Calculated properties

SrCd2YTe4 (space group P2/m, #10) by MACE-MPA-0 (machine-learned potential) => compression modulus 35 GPa
ZrCoGa2 (space group Cmcm, #63) by PET-OMat-S (machine-learned potential) => compression modulus 130 GPa
Cu2ZnSnS2Se2 (space group C2, #5) by PET-OMAD-S (machine-learned potential) => compression modulus 69 GPa
Sc2SeTe2 (space group R-3m, #166) by rVV10 => compression modulus 34 GPa
CdInPS (space group R3m, #160) by r²SCAN => compression modulus 65 GPa
Cd2Be2SeTe3 (space group P3m1, #156) by GGA-PBEsol => compression modulus 49 GPa
TiZnPb2 (space group P4/mmm, #123) by r²SCAN => compression modulus 70 GPa
Ag3InAl2Se6 (space group I-4, #82) by PET-MAD-S 1.6 (machine-learned potential) => compression modulus 52 GPa
TaWIrPt5 (space group Amm2, #38), in the unit cell of TaWIrCo5 by r²SCAN => compression modulus 854 GPa
HfW2AlC2 (space group P63/mmc, #194) by PET-OMat-S (machine-learned potential) => compression modulus 228 GPa
YAlSi2 (space group P-3m1, #164) by PET-OMat-S (machine-learned potential) => compression modulus 80 GPa
KScC2O6 (space group R-3, #148) by MACE-MPA-0+D3(BJ) (machine-learned potential) => compression modulus 49 GPa